Compound & Symmetry & Theory & Result \\
\hline
Cu3AgPt & Cm & PET-OMat-S (machine-learned potential) & volume 14 Å³ per atom \\
Cu2MnZrTe4 & Fmm2 & WC & largest spin moment on one atom 4.209 μB \\